Calculated properties

alpha-aluminium oxide, nitrogen at an interstitial site, q = +3
functional: DFT (r2SCAN)
N–O interatomic distance (3 closest O neighbours): 1.44 Å
N–O stretching force constant for the 3 nearest O neighbors: 9.8 eV/Å²
nearest-neighbor N–Al distance: 2.16 Å
N–Al stretching force constant for the nearest Al atom: 4.1 eV/Å²
distance between N and its 2nd closest neighboring Al atom: 2.29 Å
bond-stretching force constant between nitrogen and its 2nd closest aluminum atom: 6.2 eV/Å²